Computed values

magnesia (MgO) in Fm-3m, recoiling O atom, bonded to 6 Mg, 184-atom cell at 0 K, kicked along [0.2 -0.44 1], 26° from pointing at a bonded neighbour, on a line that passes 0.8 Å from the Mg atom 4.6 Å ahead, one trajectory after a recoil of 42.8 eV by RPBE on r2SCAN geometries (remark: not checked against measurements) -> max. PE over trajectory frames (perfect lattice taken as zero) 31.62 eV
(0001) surface of β-Si3N4 at initial F and NH coverages of 6.0 and 6.0 nm⁻², respectively, after substitution of 3 F for each of 0.7 N atoms per nm², 1.50 nm² cell by r2SCAN+rVV10 (remark: a rebuilt layer, which a real surface needn't reach) -> average Bader charge before modification on lifted surface Si bonded to 2 added F 3.27 e, Bader charge after modification (mean), lifted surface Si bonded to 2 added F 3.34 e, mean intact Si–N back-bond length prior to modification for a raised surface Si atom that binds 2 added F 1.715 Å, mean d(Si–N) of intact back bonds after modification (lifted surface Si bearing 2 added F) 1.703 Å
Si(100)-(2×1), with one H on each dimer atom, C atom (in C6H19AlN3; bonded to 3 H and N; C-N 1.48 Å; one of 2 alike) of reacted Al(NMe2)3 (turned into C6H19AlN3 (with H from the slab, on Si)), coverage 0.85 per nm² by r2SCAN ΔSCF on r2SCAN+rVV10 geometries (remark: not checked against measurements; other products may be lower) -> C 1s XPS chemical shift from C bound to 3 H and one N in gas-phase Al[N(CH3)2]3 -0.09 eV, initial-state part of the C 1s shift (relative to C bonded to 3 H and N in gaseous Al(NMe2)3) 1.41 eV, final-state (screening) part of the C 1s shift (relative to C bonded to 3 H and N in gaseous Al(NMe2)3) -1.50 eV
amorphous Ga2O3, O atom (bonded to 3 Ga; 2.91 Å from the defect) at an O vacancy (charge +2; the missing O was bonded to 3 Ga; nearest metals Ga at 1.7 Å, Ga at 2.0 Å, Ga at 2.0 Å, Ga at 3.0 Å and Ga at 3.5 Å) by r2SCAN (remark: such values missed their lab check; a learned potential made the glass; includes a lasting rearrangement of the glass) -> ¹⁷O C_Q 6.48 MHz, η_Q 0.57
freestanding Hf0.5Zr0.5O2 membrane with (001) faces and 6 cation layers, derived from the polar oIII polymorph (Pca2_1), polar axis c, Hf and Zr in alternate planes, with 2 HF taken up on each face per 26 Å² cell, faces named by its polarization as cut by one-shot HSE06 on r2SCAN+rVV10 orbitals and geometries (remark: not checked against measurements; the film left that phase as it relaxed, and what it became depends on the search; rough, as the bare film leaves this phase) -> ΔE per adsorbed HF with respect to the clean film (negative when adsorption is favored) -2.067 eV
first transition state in the aqueous oxidation of the Si-Si bond of SiH2(OH)-SiH2F (a cluster model of silicon) by HO2⁻, 3 further explicit waters, etchant at 1 mol/L, multistep oxidation; at this point: Si-O forms and 2 H transfers by B3LYP-D4/C-PCM -> distance between the central Si and the leaving Si 2.365 Å, imaginary frequency magnitude 1072 1/cm
Si dangling bond back-bonded to three Si atoms near the HfSiO4/Si(001) interface, 0.6 Å into the Si from interface 1, the upper (001) face of Si against HfSiO4, total charge 0, reaction: Si• + H2O → Si-OH + H by HISS (remark: one path at one site in one model; the released atom ends up bonded, not free; an end point may not be fully relaxed; more than one step, with one saddle converged; the path dips below its end; the products have a lower arrangement; not checked against measurements) -> E_a,rev 0.70 eV
anatase TiO2 with 1 Be for Ti and 1 O vacancy in 8 formula units, lowest arrangement found, stress-free, space group P1, the ideal anatase cell's axes a ≤ b by PBEsol (remark: not checked against measurements; an anion lies between two sites, so this means little; includes local shifts around the defects) -> mean polar displacement Δ_Ti along a 0.009 Å, mean Ti polar displacement along the b axis 0.029 Å, mean Ti polar displacement along the c axis 0.062 Å, ionic polarisation using formal charges 14.3 μC cm⁻²
free-standing (101) slab of tetragonal (P42/nmc) HfO2 with 5 cation layers, indexed on a 3.6 × 3.6 × 5.2 Å cell, with 6 H2O taken up on each face per 45 Å² cell by r2SCAN+rVV10 (remark: not checked against measurements) -> in-plane surface stress τ in the direction of the 7.13 Å cell vector (positive in tension) -0.96 N/m, in-plane surface stress normal to the 7.13 Å lattice vector (positive = tensile) 1.42 N/m, magnitude of the surface stress f_xy (x along the 7.13 Å cell edge) 0.20 N/m
clean NiAl(110) surface after uptake of 17.3 Br atoms/nm², removal of one surface atom as AlBr3(g), 0.92 nm² cell by rev-vdW-DF2//r2SCAN+rVV10 (remark: not checked against measurements; a rebuilt layer, which a real surface needn't reach; an upper bound) -> ΔE_removal at the most favorable site found, with any ligands drawn from the surface 0.22 eV
2H-aluminium nitride, defect pair of H in an interstitial position and Zn at the Al position, charge 0, atom: N with 1 H at 1.02 Å and 3 Al at 1.89 Å, 1.0 Å from the defect by r2SCAN ΔSCF (remark: such values missed their lab check) -> N 1s binding energy shift with respect to the pristine bulk 1.08 eV, initial-state N 1s binding-energy shift with respect to the pristine crystal 0.82 eV, final-state relaxation contribution to the N 1s BE shift from the perfect-lattice value 0.26 eV
gaseous OsMe3⁺, triplet, cation of: trimethylosmium by PBE0-D3(BJ)//ωB97X-D3(BJ) (remark: the singlet is spin-contaminated, so the true gap is probably about twice this) -> triplet-to-singlet electronic energy change 0.32 eV
wurtzite Al0.67Sc0.33N(0001) capacitor with N-terminated WN(0001) electrodes under short-circuit boundary conditions, 8 cation planes thick, ordered alloy with zigzag chains of the rarer cation, NiAs-type WN strained to fit the film, abrupt single-domain model by RPBE on r2SCAN+rVV10 geometries (remark: the same calculation in HSE06 missed its lab check; an electrode reconstructed; a band edge is near the Fermi level in r2SCAN+rVV10, so carriers may spill into the film) -> Φ_n (P pointing away from the interface) 2.39 eV, φ_Bn at the interface where P points from the film into the electrode 2.74 eV, hole barrier height for polarization directed away from the interface 0.61 eV, depth of the valence-band maximum below the electrode Fermi level (P toward the interface) 0.26 eV
gas-phase reaction AsH2(OEt) → AsH2(OH) + C2H4 by ωB97M-V//PBE0-D3(BJ) (remark: not checked against measurements) -> 298 K reaction enthalpy 67.7 kJ/mol, reaction Gibbs energy, Δ_rG, at T = 298 K and p = 1 bar 21 kJ/mol, reaction Gibbs energy, Δ_rG, at T = 500 K and p = 1 bar -11 kJ/mol, reaction Gibbs energy, Δ_rG, at T = 700 K and p = 1 bar -43 kJ/mol
wurtzite gallium(III) nitride, Cd at the Ga position, net spin 1 μB at charge 0 and 0 μB at charge -1 by HSE06 -> (-1/0) defect level above the top of the valence band 0.47 eV, (-1/0) defect level below the bottom of the conduction band 2.74 eV [experimental value: GaN (P63mc): defect level above the valence band = 550 meV, or 0.55 eV (for Cd, acceptor on Ga site, low concentration)]
rhombohedral aluminum trifluoride, W at the Al position by r2SCAN with HSE06 band edges (remark: spin-orbit coupling matters here, and is left out; less sure for a partly filled d or f shell; an unsure finite-size correction; the host's gap may be too narrow) -> (+1/+2) defect level above the top of the valence band 3.30 eV, (+1/+2) defect level below the bottom of the conduction band 7.21 eV
adsorbed Si monomer on clean W2N(001) in the tetragonal β-Mo2N-type phase by rev-vdW-DF2 (remark: the same calculation in r2SCAN+rVV10 missed its lab check on barriers; the surface is metastable, as it has a lower form) -> activation energy for adatom hopping along the easiest direction 1.572 eV
dicopper oxide (Cu2O) in Pn-3m, defect pair of H in an interstitial position and H in an interstitial position, in its lowest form at each charge by DD-r2SCAN (remark: not checked against measurements) -> algebraically smallest eigenvalue of P_ij, the elastic dipole tensor, in the 0 charge state (positive if the crystal expands) 4.4 eV, second-largest principal component of the elastic dipole tensor for charge state 0 (positive if the defect expands the lattice) 5.7 eV, largest principal value of the elastic dipole tensor in charge state 0 (positive for lattice expansion) 11.8 eV
the transition state of the gas-phase protolysis TiBr4 + CH3OH → Ti(CH3O)Br3 + HBr, singlet path by ωB97X-D3(BJ) -> r(H–Br) for the bond being formed 1.59 Å, Mayer bond order of the forming H-Br bond 0.64
Cl segregated at the Σ7 (321)[-111] symmetric tilt grain boundary in fcc Rh, substituting for Rh 3.4 Å from the boundary plane, one solute atom per 0.81 nm² by r2SCAN (remark: this method missed its lab check) -> solute binding energy relative to a substitutional site in bulk Rh, negative if bound -0.35 eV
Cu2YGe2 in I4/mmm, r2SCAN structure by LAK -> average Fermi velocity 8.44 ×10⁵ m/s
bixbyite indium sesquioxide in Ia-3, O monovacancy, charge +1, spin 1/2, about C1 symmetry, nucleus: In with 5 O at 2.11 to 2.16 Å, 4.06 Å from the atom with the most spin by HSE06 (remark: probably depends on the cell's size; the isotropic part lacks core polarization) -> ¹¹⁵In HFC tensor principal value closest to zero 673 MHz, ¹¹⁵In A-tensor principal component (middle in magnitude) 674 MHz, A(¹¹⁵In) principal value (largest in magnitude) 716 MHz
gas-phase dissociative ionization e⁻ + SiMe(OMe)2 → SiMe(OMe) + OCH3⁺ (rearranged) + 2 e⁻ by B2GP-PLYP-D3(BJ)//ωB97X-D3(BJ) (remark: not checked against measurements) -> thermodynamic energy threshold E_thr at 0 K 10.54 eV
SiMe3Cl adsorbed on α-cristobalite SiO2(101) with 4.9 single silanols per nm², coverage 0.61 per nm², intact by ωB97M-V//r2SCAN+rVV10 (remark: the same calculation in r2SCAN+rVV10 missed its lab check) -> adsorption energy, negative when adsorption is favourable -0.59 eV
O2 adsorbed at the hydroxylated (111) facet of bixbyite-structured Y2O3 bearing 3.1 bridging OH groups per nm², coverage 0.52 per nm², intact by RPBE-D3//r2SCAN+rVV10 (remark: not checked against measurements; the gap nearly closes, so it's sensitive to the cell and method) -> adsorption energy, negative when adsorption is favourable -0.14 eV
amorphous In-Ga-Zn-O (In:Ga:Zn = 1:3:2), O atom (bonded to 1 In, 2 Ga and 1 Zn; 3.54 Å from the defect) at interstitial H (charge -1; as a hydroxyl; nearest metals Ga at 2.4 Å, Ga at 2.4 Å, In at 2.6 Å, In at 2.6 Å and Ga at 3.0 Å) by r2SCAN (remark: not checked against measurements; a learned potential made the glass; it may ionize in a larger cell; metals trap two of the electrons, and in HSE06 such forms are almost never as stable as charge +1; without the cell's charged background, about 0.2 eV higher per unit of positive charge; with the core hole its sign may differ) -> initial-state ΔBE(O 1s) vs. the O mean in the defect-free film 0.15 eV, O 1s binding energy shift without final-state effects, relative to the same atom in the absence of the defect -0.03 eV
the gas-phase ion-pair formation e⁻ + AlH3(OMe2) → AlH3⁻ + Me2O⁺ + e⁻ by PBE0-D3(BJ)//ωB97X-D3(BJ) (remark: not checked against measurements) -> thermodynamic energy threshold E_thr at 0 K 10.04 eV
Si3Ge (space group P-4m2) with substitutional P occupying 2.08% of the Si sublattice (7.5×10²⁰ atoms/cm³), ordered alloy, periodic array of neutral dopants, site beside 4 Si, at the undoped r2SCAN lattice, site symmetry -42m, no spin-orbit coupling by LAK on r2SCAN geometries (remark: not checked against measurements; another form is close in energy, and other methods may prefer it) -> v_doped/v_undoped (band velocity at the Fermi surface, supercell folding corrected) 0.97, spectral weight of the unfolded band at the Fermi surface 95 %, projection of the band onto P atoms at the Fermi surface 5.2 %, fraction of the band on the replaced host atom prior to doping, at the Fermi surface 1.6 %
an O vacancy with added N near the interface of amorphous SiO2 on amorphous InGaZnO4 (model 2), 0.5 Å into the amorphous InGaZnO4 from interface 2 by TASK (remark: one site in one model; the glass itself may hold the carrier; the same calculation in HSE06 missed its lab check) -> ε(+1/-1) − E_VBM, a-InGaZnO4 0.41 eV
one added water molecule (whole or as two hydroxyls) in amorphous In-Zn oxide (In:Zn = 1:5), at a site beside a void where it rests at charge 0 as two hydroxyls, with O bonded to Zn at 1.94 Å, Zn at 2.08 Å, Zn at 2.12 Å, and O bonded to Zn at 1.95 Å, Zn at 1.99 Å, Zn at 2.44 Å, Fermi level at the conduction band minimum, against water vapour by DD-PBE0 (remark: a learned potential made the glass; not checked against measurements, and a related check on crystals missed; without dispersion; one site in one model; includes a lasting rearrangement of the glass) -> defect formation energy E^f[X^q] for q = 0 -1.17 eV
Al-substituted 4H-SiC (P63mc, dopant concentration 7.6×10²⁰ cm⁻³, 1.56% of C positions), periodic array of neutral dopants, site beside 4 Si (hexagonal), at the undoped r2SCAN lattice, site symmetry 3m, no spin-orbit coupling by TASK on r2SCAN geometries (remark: not checked against measurements; another form is close in energy, and other methods may prefer it) -> ΔE_VBM (doped minus undoped, host cores aligned) -0.122 eV, retained spectral weight at the valence band maximum (VBM) 82 %, Al contribution to the valence band maximum 0.5 %, minority-minus-majority spin splitting of the valence band maximum (VBM) 0.017 eV, ΔE_C on doping (host-core aligned) -0.014 eV, CBM spectral weight 96 %
amorphous In-Ga-Zn-O (In:Ga:Zn = 4:2:3), O atom (bonded to 2 In and 2 Zn at 1.97 to 2.17 Å), defect-free, quenched sample 2 by HSE06 on r2SCAN geometries (remark: such values missed their lab check; a learned potential made the glass; the sign means little, as η is near 1) -> ¹⁷O C_Q 2.22 MHz